First-principles data

formula	symmetry	system	method	result	experimental value
BaAuNpTe3	Cmcm	-	r²SCAN+rVV10	E_f -1.32 eV atom⁻¹	-
Cl6 Cu2 Ru1	#148	-	r²SCAN+rVV10	copper electric field gradient (Vzz) 3.65 ×10²¹ V/m²; asymmetry parameter of the electric field gradient at Cu 0.00; absolute value of the nuclear quadrupole coupling constant of copper 19.4 MHz; highest pure quadrupole resonance frequency of copper 9.70 MHz; ruthenium electric field gradient (Vzz) 4.90 ×10²¹ V/m²; asymmetry parameter of the electric field gradient at Ru 0.00	-
CeO (cerium monoxide)	#225	-	r²SCAN+U	shear modulus G 70.3 GPa; elastic modulus (E) 179 GPa; Poisson's ratio (μ) 0.27; density ρ 7.99 g cm⁻³; bulk modulus of elasticity 132 GPa; Ranganathan–Ostoja-Starzewski anisotropy index 0.62	density 7.9 g/cm³
Cu2 Lu1	#74	-	r²SCAN	dNN(Cu–Cu) 2.44 Å; closest Lu–Cu contact distance 2.87 Å	-
Ag4 Ca5	#12	-	r²SCAN	density of states at the Fermi level 0.61 per eV per atom	-
BaCu2Ge2O7	Pnma	-	r²SCAN	conduction-band effective mass along c 3.0 mₑ; conduction-band effective mass along a 34 mₑ	-
Sb1 Sn1 V1	#70	Mössbauer hyperfine parameters of 119Sn	r²SCAN	tin isomer shift referenced to SnO2 or CaSnO3 2.15 mm/s; quadrupole splitting (QS) at the Sn site 1.24 mm/s; tin electric field gradient (Vzz) -14.5 ×10²¹ V/m²; asymmetry parameter of the electric field gradient at Sn 0.43	-
Cl6 Mg1 Na1 Pu1	#163	-	r²SCAN+rVV10	local magnetic moment on Pu 4.71 μB	-
Cl1 Lu1 O4 W1	#2	-	r²SCAN	mean net atomic charge of Lu from Bader analysis 2.29 e; mean net atomic charge of W from Bader analysis 3.01 e; mean net atomic charge of O from Bader analysis -1.14 e; mean net atomic charge of Cl from Bader analysis -0.75 e	-
C2 Mo1 Sc2	#15	-	r²SCAN	Im ε_inter at ħω = 0.5 eV 43; Im ε_inter at ħω = 0.75 eV 31; Im ε_inter at ħω = 1 eV 26; Im ε_inter at ħω = 1.25 eV 20; Im ε_inter at ħω = 1.5 eV 16; Im ε_inter at ħω = 2 eV 8.7	-
Ba3B2S6	C2/m	-	r²SCAN+rVV10	average volume per atom 26.2 Å³/atom	-
Fe3 Sn1	#139	-	r²SCAN	real dielectric function ε1(633 nm) -3.7; imaginary part of the dielectric function at 633 nm 13	-